Crystal, Symmetry, System, Theory, Result
Au4Cu5Zn, C2/m, "(010) surface, 3.9 Å film", DFT-HSE06, DOS within ~0.2 eV of EF 0.301 states/eV per atom
Fe2Ir3Zn, P4/mmm, "(110) surface, 7.6 Å film", DFT-PBEsol, DOS within ~0.2 eV of EF 1.172 states/eV per atom; electron spin polarization in an energy window around EF -4.67 %; largest atomic spin magnetic moment 2.649 μB